Relaxed structures from a DFT study of CH3O adsorbed on Rh(111) precovered with 1.9 (MeCp) per nm²

They can include metastable forms and reference structures, such as a clean host or a free molecule. Learned potentials proposed many of the starting structures, and made any amorphous part.

A slab (C19H24ORh100), relaxed in rev-vdW-DF2 with the first 50 atoms held:
144
Lattice="13.4753 0 0 -6.7377 11.67 0 0 0 25" pbc="T T F"
Rh 0 1.556 6
Rh 2.695 1.556 6
Rh 5.39 1.556 6
Rh 8.085 1.556 6
Rh 10.78 1.556 6
Rh -1.347 3.89 6
Rh 1.348 3.89 6
Rh 4.043 3.89 6
Rh 6.738 3.89 6
Rh 9.433 3.89 6
Rh -2.695 6.224 6
Rh 0 6.224 6
Rh 2.695 6.224 6
Rh 5.39 6.224 6
Rh 8.085 6.224 6
Rh -4.043 8.558 6
Rh -1.347 8.558 6
Rh 1.348 8.558 6
Rh 4.043 8.558 6
Rh 6.738 8.558 6
Rh -5.39 10.892 6
Rh -2.695 10.892 6
Rh 0 10.892 6
Rh 2.695 10.892 6
Rh 5.39 10.892 6
Rh 1.348 0.778 8.2
Rh 4.043 0.778 8.2
Rh 6.738 0.778 8.2
Rh 9.433 0.778 8.2
Rh 12.128 0.778 8.2
Rh 0 3.112 8.2
Rh 2.695 3.112 8.2
Rh 5.39 3.112 8.2
Rh 8.085 3.112 8.2
Rh 10.78 3.112 8.2
Rh -1.347 5.446 8.2
Rh 1.348 5.446 8.2
Rh 4.043 5.446 8.2
Rh 6.738 5.446 8.2
Rh 9.433 5.446 8.2
Rh -2.695 7.78 8.2
Rh 0 7.78 8.2
Rh 2.695 7.78 8.2
Rh 5.39 7.78 8.2
Rh 8.085 7.78 8.2
Rh -4.043 10.114 8.2
Rh -1.347 10.114 8.2
Rh 1.348 10.114 8.2
Rh 4.043 10.114 8.2
Rh 6.738 10.114 8.2
Rh 10.775 0.006 10.343
Rh 5.394 9.336 10.344
Rh 2.702 0.013 10.382
Rh -1.34 2.336 10.356
Rh 1.347 2.332 10.372
Rh 4.031 2.326 10.371
Rh 6.734 2.344 10.372
Rh 9.43 2.352 10.379
Rh 0.013 4.671 10.376
Rh 2.68 4.664 10.38
Rh 5.393 4.654 10.379
Rh 8.086 4.664 10.37
Rh 10.776 4.658 10.383
Rh -1.357 7.008 10.382
Rh 1.341 7.005 10.358
Rh 4.044 7.023 10.397
Rh 6.747 6.992 10.358
Rh 9.432 6.993 10.359
Rh -5.382 9.341 10.351
Rh -2.676 9.327 10.374
Rh -0.005 9.339 10.373
Rh 2.683 9.332 10.356
Rh -1.332 11.665 10.371
Rh 1.35 11.66 10.423
Rh 6.719 11.669 10.399
Rh 5.383 1.558 12.512
Rh 8.074 1.553 12.511
Rh 10.791 1.583 12.504
Rh -1.36 3.899 12.511
Rh 4.054 3.893 12.504
Rh -2.689 6.231 12.513
Rh 0 6.208 12.512
Rh 2.693 6.235 12.52
Rh 5.368 6.235 12.509
Rh 6.764 8.549 12.512
Rh -4.054 8.554 12.511
Rh -5.389 10.857 12.507
Rh -2.711 10.901 12.506
Rh 2.692 10.931 12.529
Rh 5.407 10.897 12.55
Rh -0.011 1.544 12.585
Rh 8.079 6.241 12.592
Rh 1.337 8.549 12.576
Rh 4.052 8.525 12.555
Rh 2.703 1.555 12.713
Rh 1.342 3.909 12.734
Rh 6.725 3.889 12.717
Rh 9.444 3.892 12.732
Rh -1.37 8.54 12.729
Rh -0.005 10.902 12.729
O 4.107 10.106 14.037
C 0.451 1.76 14.629
C 8.059 5.72 14.633
C 0.897 8.83 14.62
C 1.837 1.24 14.697
C 2.748 2.35 14.747
C 0.571 3.228 14.704
C 7.378 3.448 14.747
C 6.899 4.803 14.699
C 9.256 4.859 14.71
C -0.436 8.202 14.7
C 0.655 10.291 14.704
C 8.864 3.474 14.789
C 1.958 3.61 14.79
C -1.458 9.214 14.791
C -0.763 10.525 14.755
H 2.062 0.241 15.074
H -0.244 3.861 15.068
H 5.927 5.126 15.075
H 10.216 5.228 15.081
H -0.578 7.18 15.062
H 1.402 10.983 15.096
H -0.353 1.244 15.166
H 9.396 1.41 15.176
H 3.756 2.301 15.167
H 6.817 2.61 15.169
H 3.433 5.151 15.191
H 8.032 6.675 15.17
H 1.742 8.377 15.152
H -3.535 9.714 15.173
H -1.223 11.422 15.177
H 10.725 2.569 15.413
H -3.127 8.004 15.435
C 4.331 10.109 15.439
C 9.641 2.423 15.535
H 1.748 5.655 15.452
C -2.75 9.033 15.54
C 2.448 4.812 15.552
H 5.269 9.576 15.667
H 4.405 11.149 15.8
H 3.493 9.606 15.952
H 9.401 2.473 16.614
H 2.541 4.563 16.626
H -2.592 9.237 16.616

A slab (C19H24ORh100), relaxed in rev-vdW-DF2 with the first 50 atoms held:
144
Lattice="13.4753 0 0 -6.7377 11.67 0 0 0 25" pbc="T T F"
Rh 0 1.556 6
Rh 2.695 1.556 6
Rh 5.39 1.556 6
Rh 8.085 1.556 6
Rh 10.78 1.556 6
Rh -1.347 3.89 6
Rh 1.348 3.89 6
Rh 4.043 3.89 6
Rh 6.738 3.89 6
Rh 9.433 3.89 6
Rh -2.695 6.224 6
Rh 0 6.224 6
Rh 2.695 6.224 6
Rh 5.39 6.224 6
Rh 8.085 6.224 6
Rh -4.043 8.558 6
Rh -1.347 8.558 6
Rh 1.348 8.558 6
Rh 4.043 8.558 6
Rh 6.738 8.558 6
Rh -5.39 10.892 6
Rh -2.695 10.892 6
Rh 0 10.892 6
Rh 2.695 10.892 6
Rh 5.39 10.892 6
Rh 1.348 0.778 8.2
Rh 4.043 0.778 8.2
Rh 6.738 0.778 8.2
Rh 9.433 0.778 8.2
Rh 12.128 0.778 8.2
Rh 0 3.112 8.2
Rh 2.695 3.112 8.2
Rh 5.39 3.112 8.2
Rh 8.085 3.112 8.2
Rh 10.78 3.112 8.2
Rh -1.347 5.446 8.2
Rh 1.348 5.446 8.2
Rh 4.043 5.446 8.2
Rh 6.738 5.446 8.2
Rh 9.433 5.446 8.2
Rh -2.695 7.78 8.2
Rh 0 7.78 8.2
Rh 2.695 7.78 8.2
Rh 5.39 7.78 8.2
Rh 8.085 7.78 8.2
Rh -4.043 10.114 8.2
Rh -1.347 10.114 8.2
Rh 1.348 10.114 8.2
Rh 4.043 10.114 8.2
Rh 6.738 10.114 8.2
Rh 13.469 0.001 10.35
Rh 2.696 0.013 10.371
Rh 5.401 0.005 10.37
Rh 10.764 -0.001 10.383
Rh -1.348 2.347 10.376
Rh 1.361 2.331 10.363
Rh 4.042 2.335 10.375
Rh 6.733 2.326 10.363
Rh 9.431 2.347 10.374
Rh -2.693 4.665 10.373
Rh -0.008 4.654 10.387
Rh 2.706 4.669 10.373
Rh 5.374 4.664 10.381
Rh 8.087 4.659 10.367
Rh -4.039 6.996 10.36
Rh -1.351 6.994 10.36
Rh 1.343 7.006 10.374
Rh 4.043 7.008 10.356
Rh 6.741 7.013 10.381
Rh -2.689 9.342 10.353
Rh 0.017 9.326 10.377
Rh 2.696 9.339 10.371
Rh 5.395 9.327 10.387
Rh 8.079 9.332 10.37
Rh 1.362 11.664 10.372
Rh 10.782 1.546 12.509
Rh 0 1.551 12.509
Rh 8.076 1.551 12.515
Rh 1.335 3.891 12.504
Rh 6.748 3.889 12.5
Rh 0.008 6.235 12.503
Rh 2.7 6.205 12.505
Rh 5.381 6.225 12.513
Rh 8.065 6.227 12.499
Rh -4.031 8.56 12.518
Rh -1.364 8.558 12.518
Rh -5.402 10.899 12.514
Rh -2.698 10.859 12.506
Rh -0.019 10.901 12.51
Rh 5.416 10.917 12.506
Rh 5.402 1.55 12.608
Rh -2.688 6.241 12.601
Rh 6.746 8.549 12.639
Rh 4.041 8.559 12.567
Rh 2.684 1.533 12.69
Rh -1.339 3.897 12.745
Rh 4.051 3.897 12.741
Rh 9.413 3.89 12.688
Rh 1.336 8.547 12.69
Rh 2.704 10.904 12.738
C 4.881 1.827 14.642
C -2.709 5.679 14.638
O 6.791 8.379 14.628
C 3.592 8.822 14.62
C 3.532 1.222 14.684
C 2.548 2.271 14.726
C 9.951 3.45 14.726
C 9.556 4.833 14.675
C 2.255 8.205 14.675
C 1.257 9.239 14.733
C 3.381 10.287 14.748
C 4.683 3.298 14.758
C 11.429 3.407 14.757
C 3.267 3.561 14.752
C -1.549 4.758 14.764
C 1.963 10.537 14.759
H -4.609 8.563 14.878
H 3.359 0.205 15.041
H 8.596 5.218 15.027
H 2.103 7.181 15.025
H 5.407 11.03 15.004
H 1.538 2.152 15.121
H 9.336 2.644 15.131
H 6.713 3.971 15.059
H 0.082 6.143 15.072
H 4.459 8.362 15.113
H 0.252 9.115 15.142
H 5.697 1.359 15.207
H 11.979 2.564 15.181
H 2.827 4.468 15.171
H -2.696 6.627 15.192
H -5.561 10.038 15.228
H 1.509 11.433 15.188
C 7.886 8.925 15.294
H 10.861 0.535 15.417
H 0.488 4.44 15.424
H 5.483 5.228 15.359
C 4.399 11.142 15.447
C 5.699 4.154 15.46
C -0.308 5.195 15.486
H 7.842 8.631 16.363
H 5.718 3.896 16.536
H 4.476 10.826 16.505
H -0.545 5.371 16.553

A slab (C19H24ORh100), relaxed in rev-vdW-DF2 with the first 50 atoms held:
144
Lattice="13.4753 0 0 -6.7377 11.67 0 0 0 25" pbc="T T F"
Rh 0 1.556 6
Rh 2.695 1.556 6
Rh 5.39 1.556 6
Rh 8.085 1.556 6
Rh 10.78 1.556 6
Rh -1.347 3.89 6
Rh 1.348 3.89 6
Rh 4.043 3.89 6
Rh 6.738 3.89 6
Rh 9.433 3.89 6
Rh -2.695 6.224 6
Rh 0 6.224 6
Rh 2.695 6.224 6
Rh 5.39 6.224 6
Rh 8.085 6.224 6
Rh -4.043 8.558 6
Rh -1.347 8.558 6
Rh 1.348 8.558 6
Rh 4.043 8.558 6
Rh 6.738 8.558 6
Rh -5.39 10.892 6
Rh -2.695 10.892 6
Rh 0 10.892 6
Rh 2.695 10.892 6
Rh 5.39 10.892 6
Rh 1.348 0.778 8.2
Rh 4.043 0.778 8.2
Rh 6.738 0.778 8.2
Rh 9.433 0.778 8.2
Rh 12.128 0.778 8.2
Rh 0 3.112 8.2
Rh 2.695 3.112 8.2
Rh 5.39 3.112 8.2
Rh 8.085 3.112 8.2
Rh 10.78 3.112 8.2
Rh -1.347 5.446 8.2
Rh 1.348 5.446 8.2
Rh 4.043 5.446 8.2
Rh 6.738 5.446 8.2
Rh 9.433 5.446 8.2
Rh -2.695 7.78 8.2
Rh 0 7.78 8.2
Rh 2.695 7.78 8.2
Rh 5.39 7.78 8.2
Rh 8.085 7.78 8.2
Rh -4.043 10.114 8.2
Rh -1.347 10.114 8.2
Rh 1.348 10.114 8.2
Rh 4.043 10.114 8.2
Rh 6.738 10.114 8.2
Rh 10.78 0.012 10.343
Rh 4.043 2.334 10.337
Rh 2.685 9.328 10.343
Rh 5.4 9.331 10.344
Rh 1.342 2.341 10.37
Rh -1.351 2.359 10.37
Rh 6.737 2.35 10.376
Rh 9.431 2.353 10.363
Rh -2.694 4.673 10.391
Rh -0.001 4.667 10.379
Rh 2.68 4.662 10.377
Rh 5.399 4.666 10.366
Rh 8.087 4.671 10.38
Rh -4.039 7 10.395
Rh -1.351 6.999 10.39
Rh 1.332 6.992 10.363
Rh 4.047 7.02 10.399
Rh 6.761 6.992 10.368
Rh -5.373 9.328 10.36
Rh -2.694 9.332 10.38
Rh -0.02 9.322 10.369
Rh -4.027 11.661 10.373
Rh -1.352 11.665 10.369
Rh 1.36 11.657 10.397
Rh 6.719 11.667 10.399
Rh -0.001 1.535 12.508
Rh 8.082 1.53 12.507
Rh 2.714 1.57 12.506
Rh 5.367 1.567 12.512
Rh 10.765 1.573 12.513
Rh 4.043 3.867 12.507
Rh -2.696 6.226 12.494
Rh 2.717 6.238 12.507
Rh 5.37 6.233 12.506
Rh 1.338 8.543 12.511
Rh 6.755 8.562 12.508
Rh -5.412 10.907 12.504
Rh 0.016 10.906 12.507
Rh 9.41 3.864 12.617
Rh 0.03 6.221 12.62
Rh 4.045 8.529 12.555
Rh -4.057 8.59 12.623
Rh 2.664 10.906 12.557
Rh 5.414 10.91 12.555
Rh -1.354 3.881 12.691
Rh 1.378 3.882 12.727
Rh 6.711 3.867 12.729
Rh 8.079 6.234 12.693
Rh -1.339 8.56 12.689
Rh -2.704 10.928 12.728
O 4.037 10.117 14.005
C 8.852 4.153 14.649
C 0.715 3.312 14.731
C -0.759 3.356 14.713
C -1.152 4.739 14.687
C 6.552 4.728 14.734
C 0.059 5.59 14.65
C 8.723 5.627 14.686
C 7.329 5.981 14.715
C -2.184 8.305 14.686
C -3.525 8.93 14.652
C -1.181 9.336 14.711
C -1.879 10.635 14.732
C 7.468 3.615 14.755
C 1.218 4.662 14.755
C -3.3 10.397 14.757
H 7.798 1.49 15.075
H -1.371 2.541 15.105
H 1.264 2.458 15.131
H 5.538 4.68 15.134
H -2.104 5.097 15.075
H 2.889 6.014 15.078
H 9.511 6.272 15.074
H 6.931 6.918 15.108
H -2.017 7.301 15.073
H -0.17 9.212 15.104
H -5.305 11.171 15.078
H -1.412 11.537 15.133
H 9.639 3.662 15.237
H 0.09 6.517 15.238
H -4.344 8.493 15.239
H 2.743 0.67 15.394
H 6.133 2.045 15.396
H 3.248 4.294 15.391
C 4.033 10.12 15.428
C 7.194 2.325 15.476
C 2.472 5.07 15.475
C -4.28 11.28 15.477
H 3.141 9.582 15.79
H 4.943 9.619 15.797
H 4.009 11.161 15.79
H 7.449 2.441 16.547
H 2.246 5.228 16.548
H -4.305 11.005 16.549
